Simulation summary

According to HSE06, the (101) WGe₂ surface [I4/mmm] (9.2-Å-thick slab) has a computed energy band gap of 0.00 eV.
According to PET-OMat-S (machine-learned potential), a Sb substitutional on Te (site 1 of 3) in TiPt₂Se₃Te₃ [P3m1] (1/12 substitution) (remark: doubtful: it includes the strain energy of another functional's geometry) has an energy of substitution of 0.26 eV.
At the SG4 level, the (100) W₅Ag₂ surface [C2/m] (9.2-Å-thick slab) shows a density of states within about 0.2 eV of the Fermi energy of 0.640 states/eV per atom.
At the AM05 level, a Ti substitutional on Hf in HfTaN₂ [P3̄m1] (1/9 substitution) (remark: doubtful: it includes the strain energy of another functional's geometry) shows an energy of substitution of -0.32 eV.
According to PBEsol, the (010) surface of BaCu2P4 [Fddd] (12.6 Å film) has a surface energy per unit area of 0.80 J/m^2.
At the r2SCAN level, a Bi substitutional on Sn (site 1 of 2) in Ni₁₅Sn₄Sb [P4/mmm] (12.5% Bi doping) (remark: doubtful: the average over energy may be far from the value at the Fermi level itself, and can even change the other way) shows a density of states within about 0.4 eV of the Fermi energy of 0.618 states/eV per atom.
At the r2SCAN level, a H substitutional on O in cubic double perovskite Sr₂AlNbO₆ (1/24 substitution) shows a lattice parameter a of 7.793 Å, an average distance from the dopant site to its 2 nearest neighbors of 2.017 Å and a relative change in volume per atom of 0.217 %.
At the optPBE-vdW level, the (110) surface of ScHfRhZn [P4mm] (9.1 Å film) shows a WF of 4.02 eV.